[r2SCAN molecular dynamics] (110) surface of molybdenum, initially bare, with 28.6 hydrogen atoms added per square nanometer, recoil ejection of H from the surface, 0.84 nm² slab at 0 K, outermost H with 1 bond to substrate Mo, launched at 2.838 eV along the outward normal, single run: peak retarding force on the recoiling hydrogen atom = 2.48 eV/Å, H height change z − z0 at the peak restoring force = 0.62 Å, polar ejection angle θ as the H clears the surface = 37 °, lateral kinetic energy of the H atom as it clears the surface = 0.05 eV, lattice kinetic energy as the departing H atom clears the slab = 0.08 eV, max atomic displacement (slab atoms, at the time of H escape) = 0.93 Å
[r2SCAN molecular dynamics] clean Ge(100)-p(2×2) buckled-dimer surface after addition of 1.6 HF per nm², recoil ejection of H from the surface, individual trajectory of hydrogen recoiling perpendicularly outward from 0.15 Å below the slab's highest atom, initial kinetic energy 3.278 eV, 1 H–Ge bond to the surface, 0 K, 1.28 nm² cell: peak retarding force on the recoiling hydrogen atom = 2.71 eV/Å, H height change z − z0 at the peak restoring force = 0.53 Å, polar ejection angle θ as the H clears the surface = 25 °, lateral kinetic energy of the H atom as it clears the surface = 0.04 eV, lattice kinetic energy as the departing H atom clears the slab = 0.02 eV, max atomic displacement (slab atoms, at the time of H escape) = 0.03 Å